(100) C54 titanium digermanide surface, 6.2-Å-thick slab; r²SCAN+D3(BJ)-ATM; density of states within about 0.2 eV of the Fermi energy 0.747 states/eV per atom
Ba2PdO3, (100) film, about 10 Å thick; DFT (PBEsol); density of states within about 0.2 eV of the Fermi energy 0.299 states/eV per atom
NaFeAs, (100) film, about 8 Å thick (on the ordered crystal's own axes), with Sn for the outermost As; revPBE; density of states within about 0.2 eV of the Fermi energy 0.862 states/eV per atom; spin polarization near the Fermi level -23.45 %; maximum spin magnetic moment on a single atom 2.159 Bohr magnetons
RuPt (space group P-6m2), (11-20) surface, 9.6 Å film; r²SCAN+rVV10; density of states within about 0.2 eV of the Fermi energy 1.436 states/eV per atom